Calculated properties

Crystal  Space group  Method  Magnetic moment [μB/atom]
FeSe$_{2}$I  #12  r2SCAN  0.00